DFT results

TiMnO4 [P2_1/c, monoclinic], neutral v(Ti) defect, 36-atom supercell
functional: r²SCAN
total spin magnetic moment of the cell: 4 Bohr magnetons
largest local spin magnetic moment μ_spin: 2.515 Bohr magnetons

ilmenite-type ZnSiO3 [R-3], Pt substituting for Zn, 12.5% Pt
functional: PBEsol
total spin magnetic moment of the cell: 2 Bohr magnetons
largest local spin magnetic moment μ_spin: 1.204 Bohr magnetons

Sr4NiO6 [R-3c]
functional: r²SCAN
formation enthalpy: -2.5 eV/atom

LaSm3N4 [Pm-3m, cubic]
functional: HISS
total magnetic moment per atom: 1.9 μB per atom

Pb3SnS4 (10-10) [R-3m, rhombohedral], slab thickness = 6.0 Å
functional: WC
remark: doubtful: it includes the strain energy of another functional's geometry
γ_surf: 0.4 J m⁻²

InGaAl4As6 [P3m1, trigonal], neutral Al(As) defect (site 2 of 6), 48-atom supercell
functional: PBEsol
calculated electronic gap between occupied and empty levels: 0.000 eV

USi3 [Pm-3m, cubic], Y(U) defect, 1/8 substitution
functional: HSE06
substitution energy E_sub: 0.6 eV

Ir2S3 [Pbcn], Co substituting for Ir, 1 in 16
functional: HISS+SOC
calculated largest energy gap near the Fermi level: 1.832 eV
calculated electronic gap between occupied and empty levels: 1.832 eV

ilmenite NiTiO3 [R-3], Cu substituting for Ni, 25% Cu
functional: HSE06
remark: not the ground state; doubtful: the run may have ended in a false, metastable or unconverged electronic or spin state
calculated largest energy gap near the Fermi level: 2.177 eV
calculated electronic gap between occupied and empty levels: 0.000 eV

TaWV2S8 [Pmm2, orthorhombic]
functional: LDA
DOS near E_F (about ±0.4 eV): 0.625 states/eV per atom
spin polarization around the Fermi energy: -0.08 %
largest local spin magnetic moment μ_spin: 0.146 Bohr magnetons

HfSi4Ge2C7 [Cm]
functional: PET-OMAD-S (machine-learned potential)
G_VRH: 114.2 GPa
VRH Young's modulus: 284.9 GPa
Γ-point frequency of the computational cell's topmost phonon branch: 849.2 cm^-1
HfSi6C7–HfGe6C7 mixing energy (Imm2 endmembers as reference): 10.48 meV per atom
VRH Poisson's ratio: 0.247
aggregate compressional wave velocity V_P: 7.962 km s⁻¹

Pd2Ni3GeSi3 [Amm2, orthorhombic]
functional: PET-OMat-S (machine-learned potential)
lowest zone-center optical phonon frequency (negative if imaginary): 89.57 cm^-1

InGa3Se4 [Cm, monoclinic], 2D sheet, number of layers: 2
functional: HSE06+D3
cleavage energy: 0.2 J m⁻²

SrSbS2I (110) [P2_1/m, monoclinic], slab thickness = 16.8 Å
functional: SOGGA
ionization potential (IP): 5.8 eV

FrRbK2Br4 [P2/m, monoclinic]
functional: r²SCAN
formation enthalpy: -2.1 eV/atom

NaPb2O6I [P21/c], S substituting for O (site 3 of 3), 1 in 24
functional: r²SCAN
calculated largest energy gap near the Fermi level: 2.624 eV
calculated electronic gap between occupied and empty levels: 2.624 eV

UPAs [P4/nmm, tetragonal]
functional: MACE-MPA-0 (machine-learned potential)
mean atomic volume: 20 Å³/atom

V4Cr (10-11) [R-3m, rhombohedral], slab thickness = 3.4 Å
functional: r2SCAN+rVV10
γ_surf: 3.2 J m⁻²

SnGeBi4Te8 [P2/m]
functional: rVV10
B_0: 35 GPa

MoP [P3m1, trigonal], Au(Mo) defect, 1/18 substitution
functional: r2SCAN+SOC
remark: doubtful: it includes the strain energy of another functional's geometry
substitution energy E_sub: 3.6 eV

Sc2RuZn4 [P4/nmm, tetragonal], Cd(Zn) defect, 1/16 substitution
functional: BEEF-vdW
DOS near E_F (about ±0.4 eV): 0.319 states/eV per atom

BaAu2ZnIn (100) [I-4m2, tetragonal], slab thickness = 6.7 Å
functional: PBEsol
DOS near E_F (about ±0.2 eV): 0.436 states/eV per atom

Mg2Ir3Sb [P-3m1], (10-10) surface, 15.3 Å film
functional: MS0
remark: doubtful: it includes the strain energy of another functional's geometry
γ_surf: 1.7 J m⁻²

Fe3CoPtNi3 [Fmmm, orthorhombic]
functional: MACE-MPA-0 (machine-learned potential)
B_0: 196 GPa